A Ga atom (bonded to 4 O; 3.77 Å from the defect) at an O vacancy with one H 3.9 Å away (charge -1; as H on metal; the missing O was bonded to 2 Ga and 2 Zn; the metals nearest to the vacant site are Ga at 1.4 Å, Ga at 1.7 Å, Ga at 2.1 Å, Ga at 3.0 Å and Ga at 3.6 Å) in Ga-Zn-O in the amorphous phase (Ga:Zn at. ratio 5:1) was studied in DFT-r2SCAN (remark: not checked against measurements; a learned potential made the glass; metals trap two of the electrons; without the cell's charged background, about 0.2 eV higher per unit of positive charge; with the core hole its sign may differ), where its initial-state Ga 1s binding-energy shift (relative to its element's mean in the defect-free film) equals -0.24 eV and its initial-state Ga 1s binding-energy shift (relative to the same atom without the defect) equals 0.14 eV.